Simulation summary

Task: estimate the PET-OMat-S (machine-learned potential) result for hexagonal TbPt2In (P63/mmc, No. 194).
Answer: cell volume per atom 20.7 A^3/atom

Task: estimate the rVV10 result for triclinic BiI2Br (P1, No. 1).
Answer: ΔEf -0.89 eV atom⁻¹

Q: What does DFT (r2SCAN) give for aluminum incorporated on the silicon sublattice in orthorhombic barium orthothiosilicate (Ba2SiS4) (Ama2, No. 40) (1 in 4)?
A: The substitutional energy is 0.83 eV.

Q: What does HISS give for the (100) surface of tetragonal FeCo2Pt (I-4m2, No. 119) (7.2 Å film) (remark: doubtful)?
A: The WF is 4.35 eV.

Q: What does DFT (r2SCAN) give for the (110) surface of monoclinic Ni3Te2Se4 (C2/m, No. 12) (10.8 Å film)?
A: The mean nearest-neighbor separation is 2.373 angstrom, the slab thickness between the outermost nuclei is 10.16 angstrom and the minimum interatomic distance is 2.245 angstrom.

Task: estimate the DFT (r2SCAN) result for gold incorporated on the silver sublattice in tetragonal Ni3AgCu2Sn2 (P-4m2, No. 115) (1 in 4).
Answer: substitutional energy -0.33 eV

Task: estimate the OFR2 result for nitrogen incorporated on the sulfur sublattice in a sheet of NiSeS (12.5% N) (remark: doubtful).
Answer: WF 5.00 eV

Q: What does SevenNet-l3i5 (machine-learned potential) give for orthorhombic Hf2ZrO (Pnna, No. 52)?
A: The bulk modulus is 126 GPa.